Simulation summary

formula, space group, system, theory, remark, result, expt.
cubic ordered In₀.₂₅Al₀.₇₅P, P4̄3m, "Ta dopant on an Al site (TaAl), atomically ordered alloy", DD-RSH-CAM, "spin-orbit coupling matters here, and is left out; less sure for a partly filled d or f shell", transition level above valence band (+2/+1) 0.63 eV; transition level below conduction band (+2/+1) 1.91 eV; transition level above valence band (+1/0) 1.38 eV; transition level below conduction band (+1/0) 1.17 eV, -
wurtzite GaN, P63mc, "Cd on Ga's site next to Mn on Ga's site, in its lowest form at each charge", HSE, not checked against measurements, transition level above valence band (+1/0) 0.89 eV; pressure coefficient of the transition level's height above the valence band (+1/0) 5 meV/GPa; pressure coefficient of the transition level's depth below the conduction band (+1/0) 33 meV/GPa, -
cubic ordered AlSb₀.₇₅As₀.₂₅, P4̄3m, "Mg dopant on an Al site (MgAl), atomically ordered alloy", r2SCAN+rVV10 with HSE06 band edges, "spin-orbit coupling matters here, and is left out; may be too deep; only probably shallow; this method missed its lab check", transition level above valence band (0/-1) 0.12 eV; transition level below conduction band (0/-1) 1.30 eV, -
tetragonal rutile tin(IV) oxide, -, "Sc dopant on a Sn site (ScSn), spin-polarized, total moment 1 μB at charge state 0 and 0 μB at charge state -1", DD-r2SCAN, -, transition level above valence band (0/-1) 1.24 eV; transition level below conduction band (0/-1) 2.75 eV, -
a vacancy of Mo in free-standing monolayer MoS2 (2H) under 2% biaxial tension, -, -, dielectric-dependent range-separated hybrid r2SCAN, a charge is only barely stable; such values missed their lab check, transition level above valence band (+1/0) 0.11 eV; transition level below conduction band (+1/0) 2.13 eV; transition level relative to the vacuum level (+1/0) -6.40 eV, -
wurtzite aluminium nitride, P6₃mc, "interstitial H complexed with a Ca dopant on an Al site (Hᵢ–Ca_Al), lowest-energy configuration for each charge state", HSE, not checked against measurements, transition level above valence band (+1/0) 0.50 eV; pressure coefficient of the transition level's height above the valence band (+1/0) -1 meV/GPa; pressure coefficient of the transition level's depth below the conduction band (+1/0) 45 meV/GPa, -
baddeleyite-type hafnium dioxide, -, "Zr dopant on a Hf site complexed with a F dopant on an O site (ZrHf–FO), lowest-energy configuration for each charge state", HSE, its two charges lie on unlike sites or axes; not checked against measurements, transition level above valence band (0/-1) 5.61 eV; pressure coefficient of the transition level's height above the valence band (0/-1) 11 meV/GPa; pressure coefficient of the transition level's depth below the conduction band (0/-1) -10 meV/GPa, -
luzonite Ga₀.₇₅Al₀.₂₅As, P4̄3m, "interstitial Zn (Znᵢ), atomically ordered alloy", DD-RSH-CAM, a lower state may be missing; the guest may have taken a host atom's site; this method missed its lab check, transition level above valence band (+2/0) 0.94 eV; transition level below conduction band (+2/0) 0.95 eV, -
an extra Co atom in silicon-rich hydrogenated amorphous silicon nitride (SiN:H) with 13% H, -, mean over cells' lowest sites, DD-PBE0 on r2SCAN geometries, not checked against measurements; the glass is a bond-switching model; this method may prefer other sites, transition level above valence band (+1/0) 1.83 eV; transition level above valence band (0/-1) 1.96 eV, -
cubic ordered Ga₀.₇₅Al₀.₂₅P, P4̄3m, "interstitial Cr (Crᵢ), atomically ordered alloy", HSE, a lower state may be missing; a less sure level; may be too deep; less sure for a partly filled d or f shell; this method missed its lab check, transition level above valence band (+1/0) 2.20 eV; transition level below conduction band (+1/0) 0.08 eV, -
α-quartz silicon(IV) oxide, -, "vacancy on the Si sublattice complexed with a Ge dopant on a Si site (VSi–GeSi), lowest-energy configuration for each charge state", DD-r2SCAN, depends on the cell's size; not checked against measurements, transition level above valence band (0/-1) 5.05 eV; pressure coefficient of the transition level's height above the valence band (0/-1) -249 meV/GPa; pressure coefficient of the transition level's depth below the conduction band (0/-1) 378 meV/GPa, -
tetragonal SrTiO3, I4/mcm, "Pd on Ti's site, net spin 0 μB at charge 0 and 1 μB at charge -1", HSE, depends on the cell's size; may include a distortion of the host itself, transition level above valence band (0/-1) 2.24 eV; transition level below conduction band (0/-1) 1.12 eV, -
ordered Hf₀.₅Zr₀.₅O₂, Pc, "Rh dopant on a Hf site (RhHf), N↑ − N↓ equivalent to 1 μB at q = -4 and 0 μB at q = -5, higher-lying local minimum at q = -5", r²SCAN, it has rearranged away from the named sites; one charge is never the lowest (negative U); this method missed its lab check, transition level above valence band (-4/-5) 4.21 eV; transition level below conduction band (-4/-5) 0.25 eV, -
YAG (yttrium aluminium garnet), Ia3̄d, "Re dopant on an Al site (ReAl), substitutional site 16a, coordination number 6 with O ligands, mean bond length at the site 1.92 Å", r2SCAN with HSE06 band edges, "spin-orbit coupling matters here, and is left out; less sure for a partly filled d or f shell; an unsure finite-size correction; the host's gap may be too narrow", transition level above valence band (+3/+2) 1.48 eV; transition level below conduction band (+3/+2) 4.77 eV, -
alpha-aluminium oxide, -, "vacancy on the O sublattice complexed with a Ca dopant on an Al site (VO–CaAl), lowest-energy configuration for each charge state", r²SCAN, not checked against measurements, transition level above valence band (+1/0) 3.18 eV; pressure coefficient of the transition level's height above the valence band (+1/0) -5 meV/GPa; pressure coefficient of the transition level's depth below the conduction band (+1/0) 54 meV/GPa, -
cubic ordered In₀.₂₅Al₀.₇₅As, P4̄3m, "F dopant on an As site (FAs), atomically ordered alloy", DD-RSH-CAM, -, transition level above valence band (+2/0) 0.66 eV; transition level below conduction band (+2/0) 1.60 eV, -
alpha-quartz germanium oxide, P3₁21, Mn dopant on a Ge site (MnGe), HSE, less sure for a partly filled d or f shell; the host's gap may be too narrow; this method missed its lab check, transition level above valence band (+1/0) 1.99 eV; transition level below conduction band (+1/0) 3.60 eV; transition level above valence band (0/-1) 3.46 eV; transition level below conduction band (0/-1) 2.12 eV, -
orthorhombic tritantalum pentanitride, -, "Pd dopant on a Ta site (PdTa), 4c Wyckoff site, 6 N neighbors, mean distance 2.08 Å", G0W0 from r2SCAN + r2SCAN relaxation energies, a lower state may be missing; less sure for a partly filled d or f shell; not converged with the cell's size; not checked against measurements, transition level above valence band (-1/-2) 1.29 eV; transition level above valence band (-2/-3) 1.53 eV, -
Pb_Te defect in a free-standing 2H-MoTe₂ monolayer, -, -, HSE, a charge is only barely stable; such values missed their lab check, transition level above valence band (+1/0) 0.14 eV; transition level below conduction band (+1/0) 1.43 eV; transition level relative to the vacuum level (+1/0) -5.08 eV, -
interstitially incorporated Mg in amorphous La₂Si₂O₇, -, mean over the most stable site of each cell, DD-PBE0 on r2SCAN geometries, "not checked against measurements; a learned potential made the glass; a charge between them is left out, as it didn't stay on the guest", transition level above valence band (+2/0) 5.48 eV, -
α-arsenic(III) telluride, -, "Ti dopant on an As site (TiAs), 4i lattice site, nearest-neighbour shell of 6 Te atoms, mean separation 2.87 Å", r2SCAN+rVV10 with HSE06 band edges, "spin-orbit coupling matters here, and is left out; less sure for a partly filled d or f shell; this method missed its lab check", transition level above valence band (+1/0) 0.60 eV; transition level below conduction band (+1/0) 0.16 eV, -
cubic boron monoarsenide, F4̄3m, Sc dopant on a B site (ScB), DD-RSH-CAM, less sure for a partly filled d or f shell, transition level above valence band (+1/0) 0.25 eV; transition level below conduction band (+1/0) 1.55 eV, -
zircon-type ZrSiO₄, -, Ru dopant on a Si site (RuSi), HSE, less sure for a partly filled d or f shell; a charge may not be stable; the carriers may be the host's own; the host's gap may be too narrow, transition level above valence band (-3/-4) 6.25 eV; transition level below conduction band (-3/-4) 0.21 eV, -
wurtzite zinc monoxide, -, "vacancy on the O sublattice complexed with an Ag dopant on a Zn site (VO–AgZn), lowest-energy configuration for each charge state", DD-r2SCAN, not checked against measurements, transition level above valence band (+2/+1) 0.58 eV; pressure coefficient of the transition level's height above the valence band (+2/+1) -32 meV/GPa; pressure coefficient of the transition level's depth below the conduction band (+2/+1) 48 meV/GPa, -
normal spinel magnesium aluminium oxide, -, Au dopant on a Mg site (AuMg), DD-RSH-CAM, "spin-orbit coupling matters here, and is left out; less sure for a partly filled d or f shell; the carriers may be the host's own; a charge may not be stable; the host's gap may be too wide; this method missed its lab check", transition level above valence band (+3/+2) 0.52 eV; transition level below conduction band (+3/+2) 8.72 eV, -
corundum-type gallia, -, Li dopant on a Ga site (LiGa), r2SCAN with HSE06 band edges, the carriers may be the host's own; a charge may not be stable; the host's gap may be too narrow; the carriers probably lie mostly on the host's atoms, transition level above valence band (+2/0) 0.70 eV; transition level below conduction band (+2/0) 3.93 eV, -
anatase titanium(IV) oxide, I4₁/amd, "N dopant on an O site (NO), spin-polarized, total moment 1 μB at charge state 0 and 0 μB at charge state -1", HISS, one charge is never the lowest (negative U); this method missed its lab check, transition level above valence band (0/-1) 2.38 eV; transition level below conduction band (0/-1) 2.09 eV, "TiO2 (phase not stated): defect level above the valence band = 700 meV, or 0.7 eV (for N, acceptor, N 2p states), defect level above the valence band = 750 meV (for N, acceptor, N 2p states)"
an extra W atom in amorphous GeS2, -, mean over cells' lowest sites, HSE06 on r2SCAN geometries, not checked against measurements; a learned potential made the glass; the guest binds to a flaw of the glass in some cells; inside a band, transition level above valence band (+4/+2) -0.76 eV, -
hafnon (hafnium(IV) silicate), -, Rh dopant on a Si site (RhSi), DD-RSH-CAM, less sure for a partly filled d or f shell, transition level above valence band (-1/-2) 5.13 eV; transition level below conduction band (-1/-2) 3.76 eV; transition level above valence band (-2/-3) 6.88 eV; transition level below conduction band (-2/-3) 2.01 eV; transition level above valence band (-3/-4) 7.40 eV; transition level below conduction band (-3/-4) 1.49 eV, -
additional Ag atom in carbon-doped oxide (SiCOH) with one methyl per Si atom, -, mean over the most stable site of each cell, r2SCAN+rVV10 on r2SCAN geometries, not checked against measurements; the glass is a bond-switching model, transition level above valence band (+1/0) 3.41 eV; transition level above valence band (0/-1) 4.23 eV, -
MgZn3Se4, P-43m, "C on Se's site, an ordered alloy", G0W0 from r2SCAN + r2SCAN relaxation energies, the host's gap may be too narrow; not converged with the cell's size; not checked against measurements, transition level above valence band (-1/-2) 2.14 eV, -
interstitial Sn in amorphous SiBCN containing 8% H, -, mean over the most stable site of each cell, r²SCAN, "not checked against measurements; the glass is a bond-switching model; the guest binds to a flaw of the glass in some cells; a charge between them is left out, as it didn't stay on the guest; inside a band", transition level above valence band (+4/+2) -0.49 eV, -